Computed values

Within PBEsol, La4PdSeSO (space group P-1) is found to have an average volume per atom of 24 Å³/atom.
hexagonal Zr₂Zn₂GaAl (space group P6̄m2, No. 187) was studied in PBEsol, where its average volume per atom equals 17 Å³/atom.
monoclinic Fe₂Ni₅ (space group C2/c, No. 15) was studied in r2SCAN, where its average volume per atom equals 11 Å³/atom.
monoclinic AlGa₄NP₄ (space group Cm, No. 8) was studied in PBEsol, where its average volume per atom equals 18 Å³/atom.
Within r²SCAN+rVV10, Rb2MnI6 (space group Fm-3m) is found to have an average volume per atom of 39 Å³/atom.
Within MACE-MPA-0 (machine-learned potential), triclinic HfNbTaTiC₄ (space group P1̄, No. 2) is found to have an average volume per atom of 11 Å³/atom.
Within r2SCAN, hexagonal Hf₂Mn₃Fe (space group P6₃/mmc, No. 194) is found to have an average volume per atom of 16 Å³/atom.
Within PBEsol, tetragonal La₂ZrTiSi₂ (space group P4̄m2, No. 115) is found to have an average volume per atom of 23 Å³/atom.
Within SevenNet-l3i5 (machine-learned potential), tetragonal Ti₂Ni₂Al (space group P4/mbm, No. 127) is found to have an average volume per atom of 14 Å³/atom.
Within BEEF-vdW, hexagonal Ti₃PdPt₂In₃ (space group P6̄, No. 174) is found to have an average volume per atom of 18 Å³/atom.
Within r2SCAN, monoclinic Cd₃ZnS₃Se (space group Cm, No. 8) is found to have an average volume per atom of 25 Å³/atom.
chalcopyrite CuBSe₂ was studied in r2SCAN, where its average volume per atom equals 17 Å³/atom.
rhombohedral Zr₆InC (space group R3̄, No. 148) was studied in PET-OMAD-S (machine-learned potential), where its average volume per atom equals 20 Å³/atom.
Sc2Co3Al (space group P63/mmc) was studied in r2SCAN, where its average volume per atom equals 14 Å³/atom.
Within PBEsol, monoclinic InGaAl₈P₈Sb₂ (space group C2, No. 5) is found to have an average volume per atom of 22 Å³/atom.
monoclinic PdPtNi₂SiGe (space group P2₁/m, No. 11) was studied in MACE-MPA-0 (machine-learned potential), where its average volume per atom equals 13 Å³/atom.
Within PET-OMat-S (machine-learned potential), In2GaP3 (space group C2/m) is found to have an average volume per atom of 20 Å³/atom.
Within r2SCAN, Ti3Hf (space group Cmcm) is found to have an average volume per atom of 19 Å³/atom.
tetragonal Hf₂RhAu₃ (space group P4mm, No. 99) was studied in r2SCAN, where its average volume per atom equals 18 Å³/atom.
cubic Hf₃ZrRu₄Co₁₆ (space group P4̄3m, No. 215) was studied in r2SCAN, where its average volume per atom equals 13 Å³/atom.
Mo3S3SeTe2 (space group Cm) was studied in PET-MAD-S 1.6+D3(BJ) (machine-learned potential), where its average volume per atom equals 21 Å³/atom.
Within PET-OMAD-S (machine-learned potential), orthorhombic Zr₄Ir₃PtGa₂Al₂ (space group Imm2, No. 44) is found to have an average volume per atom of 17 Å³/atom.
monoclinic Rb₃KZn₂Pb₂ (space group Pm, No. 6) was studied in r2SCAN, where its average volume per atom equals 40 Å³/atom.
TaAu5 (space group P4/mmm) was studied in r2SCAN, where its average volume per atom equals 17 Å³/atom.